| Compound | Case | Functional | Remark | Harmonic vibrational frequency (intensity-weighted average) [1/cm] | Harmonic wavenumber after deuteration (H → D) [1/cm] |
|---|---|---|---|---|---|
| hydroxylated (101) face of α-cristobalite SiO$_2$ with 4.9 OH nm⁻² present as single silanols | band of the C-H stretch of CH bonded to two C and Hf (mixed with the O-H stretch of hydrogen-bonded OH bonded to Si; 11 modes per cell) at the reacting site after the step O-Hf(C5H5)2Cl* + H2O → O-Hf(C5H5)2(OH)* + HCl (earlier: HfCp2Cl2 binds at O-H and loses Cl as HCl), 1.6 nm² cell | r2SCAN+rVV10 | such values missed their lab check in r2SCAN+rVV10; the product may have lower forms | 3226 | 2386 |